When Nb2TiCN2 (P3m1) is calculated with PBEsol, the elastic stiffness c33 is 455.8 GPa, the elastic stiffness c44 is 214.4 GPa, the νH is 0.275, the aggregate compressional wave velocity VP is 8.502 km s⁻¹, the transverse acoustic velocity vT in polycrystalline form is 4.739 km s⁻¹ and the Debye temperature derived from elastic moduli is 721.9 K.